InLiO (#123) was studied in MS2, where its near-Fermi-level density of states (DOS, window half-width ≈ 0.2 eV) equals 0.164 states/eV per atom and its average band velocity magnitude at E_F equals 7.614 10⁵ m/s. Within PBE, Ni₃Cu₅ (#10) (+1.5% biaxial strain in (010), no Poisson relaxation) (remark: doubtful) is found to have a near-Fermi-level density of states (DOS, window half-width ≈ 0.2 eV) of 0.885 states/eV per atom. Within r2SCAN, PdCu₃InBi (#187) (pressurized to 4 GPa) (remark: doubtful) is found to have a near-Fermi-level density of states (DOS, window half-width ≈ 0.2 eV) of 0.313 states/eV per atom. Within vdW-DF-C09, ordered Cd₀.₅Hg₀.₅HF (#65) is found to have a near-Fermi-level density of states (DOS, window half-width ≈ 0.2 eV) of 0.164 states/eV per atom. MnFeNi₆ (#225) was studied in PBE, where its near-Fermi-level density of states (DOS, window half-width ≈ 0.2 eV) equals 0.730 states/eV per atom, its spin polarisation in the vicinity of the Fermi level equals -36.46 % and its maximum local spin moment equals 3.106 μB. Within LDA, a sheet of TiMoTe₄ (uniaxial strain of +2% parallel to the shortest primitive vector) is found to have a near-Fermi-level density of states (DOS, window half-width ≈ 0.2 eV) of 0.747 states/eV per atom. Within LDA, Cr6AlSi (Pm-3) is found to have a near-Fermi-level density of states (DOS, window half-width ≈ 0.2 eV) of 0.729 states/eV per atom. NbW₃Mo₂ (#38) (+1.5% axial strain in the [010] direction) was studied in WC, where its near-Fermi-level density of states (DOS, window half-width ≈ 0.2 eV) equals 0.451 states/eV per atom.